Task: estimate the HSE06@PBE result for a slab model of the (0001) surface of LiNbO3 (approx. thickness 9 Å, H instead of the outermost Li).
Answer: calculated minimum vertical band gap 5.377 eV

Task: estimate the PBE0@PBE result for Ag4BrClI2 (space group I4mm, No. 107).
Answer: calculated minimum vertical band gap 2.813 eV

Q: What does PBE+D3(BJ) give for the (100) surface of In3Ga2As4Sb (space group Imm2) (8.5 Å film)?
A: The calculated minimum vertical band gap is 0.759 eV.

Q: What does LDA give for the (010) surface of In2AlP2Sb (space group Imm2) (8.6 Å film)?
A: The calculated minimum vertical band gap is 0.691 eV.

Task: estimate the LDA result for 2H-LiNbS2 (11-20) (space group P6_3/mmc, No. 194) (film thickness 6.7 Å) (remark: doubtful: the gap is so narrow that the bands may be crossed or inverted).
Answer: calculated minimum vertical band gap 0.060 eV

Q: What does HSE06@PBE give for a slab model of the (100) surface of Mg2Ge3O8 (roughly 10 angstroms thick, using the ordered phase's crystallographic axes, outermost magnesium atoms replaced by zinc)?
A: The calculated minimum vertical band gap is 5.013 eV.

Task: estimate the HSE03 result for a sheet of BiSbSTe2 (space group R3m) (1 layer).
Answer: calculated minimum vertical band gap 1.610 eV

Experimentally, bulk Al2O3 (α, R-3c) has a band gap of 8.7 eV (single crystal).
Task: estimate the HSE06@PBE result for the (0001) face of corundum (Al2O3) (film thickness 4.3 Å).
Answer: calculated minimum vertical band gap 5.069 eV

Task: estimate the PBE0@PBE result for SnGeS4 (space group P2/m, No. 10).
Answer: calculated minimum vertical band gap 2.468 eV

Q: What does HSE06 give for the (100) surface of SrCaTi2O6 (space group I-42m) (10.8 Å film)?
A: The calculated minimum vertical band gap is 4.162 eV.

Task: estimate the PBE+D3 result for MgCdTe2 (space group R3m, No. 160).
Answer: calculated minimum vertical band gap 1.233 eV

Experimentally, Al0.5In0.5N (alloy, wurtzite, P63mc) has an optical gap of 2.56 eV (film, sputtered on sapphire, degenerate n-type 10^20-10^21 cm-3, Burstein-Moss shifted).
Q: What does PBEsol give for InAlN2 (11-20) (space group P3m1, No. 156) (film thickness 8.3 Å)?
A: The calculated minimum vertical band gap is 1.020 eV.

Q: What does PBE0@PBE give for PbSnSSe (11-20) (space group R3m, No. 160) (film thickness 4.2 Å)?
A: The calculated minimum vertical band gap is 2.701 eV.

Q: What does HSE03 give for Mg2Cl3Br (11-20) (space group P-6m2, No. 187) (film thickness 6.5 Å)?
A: The calculated minimum vertical band gap is 4.077 eV.

Q: What does PBE+D3(BJ) give for a two-dimensional (2D) nanosheet of BiSbSeTe2 (space group C2/m, No. 12) (2-layer)?
A: The calculated minimum vertical band gap is 0.507 eV.

Task: estimate the PBE result for hexagonal-diamond Ge (10-10) (space group P6_3/mmc, No. 194) (slab thickness 10.4 Å, H-passivated).
Answer: calculated minimum vertical band gap 0.830 eV